Calculated properties

1. CdTe [F-43m], in hydrostatic tension: r2SCAN meta-GGA d(Cd–Te) of the most stretched bond at mean linear strain ε = 10% 3.122 angstrom